## monoclinic ordered WSe1.5Te0.5 (#11)
DFT (LDA) results
electron band mass: 0.48 m_0

## monoclinic ordered SnS1.5Se0.5 (#6)
MACE-MPA-0+D3(BJ) (machine-learned potential) results
mean atomic volume: 23.0 Å³ per atom

## zircon (ZrSiO4), (110)-oriented surface, 4.7 Å film
DFT-PBEsol results
average nearest-neighbor distance: 1.731 Å
slab thickness d between the centres of the outermost atoms: 4.237 Å
closest atom–atom distance: 1.645 Å

## CdHgTe2 (P3m1)
DFT-PBEsol results
a: 4.597 Å
lattice constant c: 7.536 Å
density: 6.841 g cm⁻³
average nearest-neighbor distance: 2.817 Å
average distance d_avg from Te to the 4 nearest atoms: 2.819 Å

## orthorhombic TiCoNi2Al2 (#38)
DFT-PBEsol results
formation energy per atom: -0.48 eV/atom

## hexagonal VWN2 (#187)
DFT-PBE results
density of states within about 0.4 eV of the Fermi energy: 0.464 states/eV per atom

## monoclinic PbGa2GeTe2 (#12), sheet, 2 layers
r2SCAN+D3(BJ) results
EA: 4.45 eV

## MoVS2Te2 (P-6m2), Al substituting for Mo, 1 in 4
PBE+D3(BJ) results
density of states within about 0.4 eV of the Fermi energy: 0.590 states/eV per atom
spin polarization near the Fermi level: -12.63 %
net spin magnetic moment per cell: 4.356 μB
maximum spin magnetic moment on a single atom: 0.867 μB

## monoclinic Bi2Se2S (#10)
r2SCAN+D4 results
remark: doubtful: it includes the strain energy of another functional's geometry
excess enthalpy over a mechanical mixture of R-3m Bi2S3 and R-3m Bi2Se3: 9.995 meV per atom

## monoclinic ordered MoSe0.5Te1.5 (#11), sheet, 1 layer
r2SCAN+rVV10 results
remark: doubtful
EA: 4.03 eV

## orthorhombic TaNb2Ge6 (#21)
PET-MAD-S 1.6 (machine-learned potential) results
mean atomic volume: 16.1 Å³ per atom

## triclinic Ta5NbC3 (#1), neutral Ta monovacancy (site 2 of 5), 36-atom cell
DFT-PBEsol results
density of states within about 0.4 eV of the Fermi energy: 0.434 states/eV per atom

## orthorhombic CrB (chromium monoboride) (#63), Cu-on-Cr substitution, 1 in 12
DFT-PBEsol results
substitution energy: 1.97 eV

## WMo2 (Fmmm), (001) surface, 13.3 Å film
DFT-PBEsol results
work function φ: 4.66 eV

## (110) alpha-stannous sulfide surface, 7.6 Å film
PBE0@PBE results
EA: 3.65 eV
observed: SnS (Pnma): electron affinity = 3.65 eV (single crystal, 300 K, XPS and IPES)

## orthorhombic PdZnAl4 (#23), In-on-Zn substitution, under -1.2% of biaxial strain in the (100) plane, 1 in 4
AM05 results
density of states within about 0.4 eV of the Fermi energy: 0.342 states/eV per atom